Ge(111) terminated with one Br per outermost Ge atom, etch step (*Ge)3GeBr + HF(g) → (*Ge)3GeF + HBr(g) (HF replacing Br), simulation cell with a 1.25 nm² cross-section parallel to the surface / HSE06-D3(BJ)//r2SCAN+rVV10 (remark: not checked against measurements) / adsorption energy before reaction (negative if bound): -0.17 eV / reaction energy (from the separated reactants to the separated products): 0.72 eV / reaction energy (from the separated reactants to the adsorbed products, before desorption): 0.40 eV / desorption energy of the gaseous product: 0.32 eV
hydroxylated Al2O3(0001) of the α phase, with 15.3 bridging OH groups per nm², reaction O-AlMeCl* + H2O2 → O-AlCl(OMe)* + H2O (oxidant's insertion; following O-H* + AlMe2Cl → O-AlMeCl* + CH4; the grafted Al is bonded to one O and two OH of the surface), calculated in a cell of 1.37 square nanometers / r2SCAN+rVV10 (remark: not checked against measurements) / adsorption energy before reaction (negative if bound): -0.87 eV / reaction energy (from the separated reactants to the separated products): -4.22 eV / reaction energy (from the separated reactants to the adsorbed products, before desorption): -4.86 eV / desorption energy of the gaseous product: 0.64 eV
α-cristobalite SiO2(101) with 4.9 single silanols per nm², reaction O-SbI2* + H2O → O-SbI(OH)* + HI (co-reactant's ligand exchange; following O-H* + SbI3 → O-SbI2* + HI; the grafted Sb is bonded to one O of the surface), 1.63 nm² cell / r2SCAN+rVV10 (remark: not checked against measurements) / adsorption energy before reaction (negative if bound): -0.74 eV / reaction energy (from the separated reactants to the separated products): 0.60 eV / reaction energy (from the separated reactants to the adsorbed products, before desorption): 0.31 eV / desorption energy of the gaseous product: 0.30 eV
Si(100)-(2×1):Cl with one Cl per dimer atom, etch step (*Si)2(*SiCl)Si• + Cl2(g) → (*Si)2(*SiCl)SiCl + Cl(g) (the dangling bond taking Cl from Cl2), computational cell spanning 1.18 nm² in the surface plane / HSE06-D3(BJ)//r2SCAN+rVV10 (remark: not checked against measurements; without the halogen atom's spin-orbit coupling) / adsorption energy before reaction (negative if bound): -0.33 eV / reaction energy (from the separated reactants to the separated products): -1.59 eV
hydroxylated monoclinic HfO2(-111), with 2.3 terminal OH, 2.3 bridging OH and 2.3 H2O per nm², reaction O-H* + AlCl3 → O-AlCl2* + HCl (first ligand exchange), 1.31 nm² cell / rev-vdW-DF2//r2SCAN+rVV10 (remark: not checked against measurements; includes a rearrangement of the surface; other bonds change too) / adsorption energy before reaction (negative if bound): -2.60 eV